DFT results

Crystal & Symmetry & System & Theory & Remark & Result \\
\hline
Al(CH3)3Cl adsorbed on W(110) & - & - & RPBE//rev-vdW-DF2 & the same calculation in rev-vdW-DF2 missed its lab check; a bond is so stretched that an adsorbate may be little more than its pieces; some starts fell apart, so it may be short-lived & ΔEf [Al(s), CH₄(g), HCl(g), H₂(g) reference] -0.06 eV \\
otherwise clean Si₀.₅Ge₀.₅(001)-(2×1) coherently strained to Si (−2.0% strain) & - & reaction H* + H* → H2(g) (recombinative desorption) at the two atoms of one dimer (Ge-H and Ge-H), 2.36 nm² supercell & rev-vdW-DF2//r²SCAN+rVV10 & not checked against measurements; one random arrangement of the alloy; other bonds change too; the surface rearranged as it relaxed & overall reaction energy, products separated 0.81 eV; energy change of reaction up to the adsorbed products 0.75 eV; energy needed to release the adsorbed product into the gas phase 0.06 eV \\
Pca2_1 ZrO₂ (101) slab in vacuum (8 cation layers) & - & polar axis along c, 2 H₂O adsorbed on each surface and 1 H⁺ transferred from the positive to the negative surface per 37 Å² cell & PBEsol on r²SCAN+rVV10 geometries & not checked against measurements & surface formation energy (mean of both faces, relative to the crystal and free H2O at 0 K) 0.19 J/m^2; ΔE vs. bulk m-phase (P21/c) and free H₂O at 0 K 108.2 meV per cation; E(parent bulk) − E(monoclinic P21/c bulk) 52.3 meV per cation; E_ads(H₂O) per cell vs. the bare slab (negative = favourable) -7.363 eV \\
gas-phase reaction B(OEt)3 + H2O → B(OH)(OEt)2 + EtOH & - & - & CCSD(T)//PBE0-D3(BJ) & not checked against measurements; the barrier from the reactants' complex may be much higher & enthalpy of activation, ΔH‡, at T = 298 K for a single step, with separated reactants as the zero of enthalpy 95.7 kJ/mol \\
amorphous oxide with a metal composition of In:Ga:Zn = 10:1:1 & - & In atom (with a share of the trapped electrons; neighbours O at 2.10, 2.13, 2.16 and 2.35 Å; nearest metal In at 2.83 Å; 3.87 Å from the defect) at interstitial H (charge -1; as a hydroxyl; nearest metals Ga at 2.4 Å, In at 2.8 Å, In at 3.0 Å, In at 3.1 Å and In at 3.1 Å) & LAK ΔSCF on r²SCAN geometries & not checked against measurements; a learned potential made the glass; metals trap two of the electrons, and in HSE06 such forms are almost never as stable as charge +1; includes a lasting rearrangement of the glass; without the cell's charged background, about 0.2 eV higher per unit of positive charge & indium 3d core-level binding energy minus its mean value in the film without defects -0.16 eV \\
S substituting for Mo at the coincidence interface of tetragonal MoSi2(110) with Ti(0001) & - & one solute atom per 0.71 nm², matched at 4:9 surface cells, rotated by 0.1°, Ti strained by 2.8% and 2.5% & r2SCAN & this method missed its lab check; an idealized interface, with no sites tried inside the Ti; the conductor would break within itself first & free-surface minus interface segregation energy per solute atom (Rice-Wang, negative = embrittling), with the solute on the MoSi₂ fracture surface -1.15 eV; change in work of separation per unit area, solute on the MoSi₂ fracture surface -0.26 J/m^2 \\
bimolecular gas-phase exchange ZrCl₄ + Zn(C₂H₅)₂ → Zr(C₂H₅)Cl₃ + Zn(C₂H₅)Cl & - & - & PW6B95-D3(BJ)//ωB97X-D3(BJ) & not checked against measurements & reaction enthalpy ΔHr (298 K) 17.0 kJ/mol \\
surface reaction NC(O)O_ads → NCO_ads + O_ads on single-crystal Cu(111) & - & - & harmonic transition-state theory on optB88-vdW//rev-vdW-DF2 & the same calculation in rev-vdW-DF2 missed its lab check on barriers & log10(k1/s⁻¹), forward step, T = 200 °C 10.5; log10(k1/s⁻¹), forward step, T = 300 °C 10.9; log10(k1/s⁻¹), forward step, T = 400 °C 11.2; log10 kb (s⁻¹ per site, unit coverages) at 300 °C 2.5 \\
amorphous HfO2 on amorphous InGa3Zn2O8 & - & O vacancy with added N (charge +1; 6.7 Å into the amorphous InGa3Zn2O8 from the interface; nearest its centre are N at 0.0 Å, O at 1.5 Å and Ga at 2.0 Å) in a stack & PBEsol on HSE06 geometries & atoms' shifts narrowly missed their lab check; one small model of the interface; includes a wider rearrangement of the stack & initial-state O 1s binding energy shift due to the defect, for a single atom 1.5 Å from the defect centre 2.11 eV; defect-induced initial-state Ga 2p binding-energy shift for one atom 2.0 Å from the defect center (lower-valued of 2 site types at that distance) 0.16 eV; initial-state ΔBE(Ga 2p) due to the defect (single atom, higher ΔBE of 2 site types 2.0 Å from defect center) 0.31 eV; initial-state In 3d binding energy shift due to the defect, for a single atom 2.3 Å from the defect centre 0.15 eV; initial-state Ga 2p binding energy shift due to the defect, for a single atom 2.8 Å from the defect centre 0.36 eV; initial-state O 1s binding energy shift due to the defect, for a single atom 2.9 Å from the defect centre 0.19 eV \\
CH₂NH adsorbed on the Mo (110) facet & - & - & rev-vdW-DF2 & this method missed its lab check on binding energies & adsorption free energy in the harmonic approximation at 200 °C and 10 Pa -1.37 eV; adsorption free energy in the harmonic approximation at 300 °C and 10 Pa -1.10 eV; adsorption free energy in the harmonic approximation at 400 °C and 10 Pa -0.84 eV \\
rearranged, initially bare β-Ga₂O₃(010) with 10.2 O/nm² each replaced by 2 F & - & reaction O(surface) + 2 HF(g) → 2 F(surface) + H2O(g), 1.37 nm² supercell & r²SCAN+rVV10 & not checked against measurements; a rebuilt layer, which a real surface needn't reach & mean ΔE_rxn from zero up to this coverage -1.71 eV; coverage-averaged reaction energy, 7.3 nm⁻² → this coverage -0.94 eV \\
bare tetragonal SrTiO3(001), SrO-ended & - & etch step CH3F(g) → CH3 (on 1 O) + F (on 2 Sr) (CH3F breaking its C-F bond), 1.21 nm² cell & r²SCAN+rVV10 & not checked against measurements & E_ads before reaction (negative = bound) -0.45 eV; E(product) − E(separated reactants) -1.71 eV \\
TaSi₂ & P6₂22 & random distribution of interstitial oxygen, mean over directions with stationary atoms, 3.2 defects for every 100 sites of the host lattice & PBEsol + Kubo-Greenwood & not checked against measurements; the interstitials may not be on their most stable site; another site could change it twofold or more & ρ0 119 μΩ·cm; ratio of residual resistivity ρ0 to defect content 37 μΩ cm per % of sites \\
alpha-quartz SiO2 & P3221 & vacancy of O next to a vacancy of Si, charge -1, spin 1/2, about C1 symmetry, nucleus: O with 2 Si at 1.60 to 1.65 Å, 2.7 Å from the atom with the most spin & PBEsol on HSE06 geometries & - & a_iso(¹⁷O) -7.19 MHz; ¹⁷O anisotropic HFCC A_aniso (A∥ = A_iso + 2A_aniso) -2.17 MHz; electric quadrupole interaction constant eQV_zz/h of O-17 -5.37 MHz; Voronoi spin population of the atom 0.013 electrons \\
a-HfO₂ with an OH site density of 6.7 sites/nm² & - & reaction O-[C4H12NSi]* + Hf(NEtMe)4 → O-Hf(NEtMe)3* + [C4H12NSi]NEtMe (Hf(NEtMe)4 = tetrakis(ethylmethylamido)hafnium) at a full inhibitor layer of bis(dimethylamino)dimethylsilane (bound by SiMe2(NMe2)2 + H* → SiC4H12N* + C2H7N; 1.7 per nm²), less one molecule per cell,, surface cell area 1.19 nm² & optB88-vdW//r²SCAN+rVV10 & not checked against measurements; one patch of a glass that a learned potential made & reaction energy to the adsorbed products, relative to the separated reactants -0.81 eV; reaction energy including product desorption, relative to the separated reactants -0.30 eV \\
4-layer stack of GaS in AbbA BccB CaaC AbbA stacking & - & atomic planes listed from the bottom, A/B/C for anions and a/b/c for cations & optB86b-vdW & not checked against measurements & valence band maximum with respect to the top-surface vacuum level -5.908 eV; E_CBM w.r.t. the vacuum above the top surface -4.127 eV \\
the aqueous cleavage of the Si-H bond of Si(OH)3-H by water & - & 3 further explicit waters, in pure water, an alternative to the lowest path found, associative path & PBE0-D3(BJ)/SMD//B3LYP-D4 & this method missed its lab check & Gibbs free energy barrier at 25 °C (largest rise from the reactants or any preceding minimum) 99.4 kJ/mol \\
gas-phase reaction Al(N(CH3)2)2(Me-amd) → Al(CH3NC(CH2)NCH3)(N(CH3)2) + HN(CH3)2 & - & Me-amd: N,N'-dimethylacetamidinate & optB88-vdW//PBE0-D3(BJ) & not checked against measurements & heat of reaction, ΔH, at 298 K 221.8 kJ/mol \\
aqueous conversion of [Sr(C2H3O2)(H2O)8]⁺ (capped square antiprismatic, singlet, ligand bound by 1 carboxyl O) to [Sr(C2H3O2)(H2O)7]⁺ (dodecahedral, singlet, ligand bound by 1 carboxyl O) & - & balanced by liquid water; ligand, in any protonation state: acetate & PBE0-D3(BJ)/SMD//B3LYP-D4 with no outer waters & not checked against measurements & ΔG°(25 °C) -8.5 kJ/mol \\
C & Fd-3m & interstitial Cl, charge +1 & HSE06 & from a small supercell, whose images affect the defect strongly & interatomic separation r(Cl-C) for the 2 C atoms closest to Cl 1.49 Å; Cl–C stretching force constant for the 2 nearest C neighbors 58.9 eV/Å²; Cl–C distance (3rd to 4th nearest C atoms) 1.86 Å; radial force constant per pair for the 3rd to 4th shortest Cl–C distances 16.4 eV/Å² \\
clean Ru(0001) & - & band of the in-plane vibration of H bonded to three Ru (the lower in wavenumber of 2 such; one mode per cell) at the reacting site before the step NMe2* + H* → HNMe2 (earlier: HNMe2 dissociates at a bond to H), 1.0 nm² surface cell & PBEsol & such values missed their lab check in r2SCAN+rVV10 & harmonic frequency 815 cm^-1 \\
F_O defect in a-In-Ga-O (In/Ga = 1/1) & - & at an O site originally bonded to Ga at 1.82 Å, In at 2.03 Å, Ga at 2.11 Å & HSE06 (relaxed in HSE06) & a learned potential made the glass; not checked against measurements; one site in one model & incorporation energy of ½F₂ into the O vacancy (initial charge 0, final charge +1, Fermi energy at the CBM, negative if exothermic) -3.62 eV \\
hydroxyl-terminated cubic bixbyite In₂O₃(111) carrying 3.4 bridging OH groups per nm², after 1.1 OH groups per nm² were each replaced by one Cl & - & 1.78 nm² supercell & r²SCAN+rVV10 & - & Q_Bader (mean) of added Cl bound to 2 In -0.69 e; d_Cl-In (avg.), added Cl bound to 2 In 2.708 Å \\
gaseous FeCp(SiH3)(CO)2⁺ & - & doublet, cation of: dicarbonyl(cyclopentadienyl)(silyl)iron & ωB97X-D3(BJ) & - & Hirshfeld spin population on the SiH₃ ligand -0.04; Hirshfeld-integrated spin density on each CO fragment 0.03 \\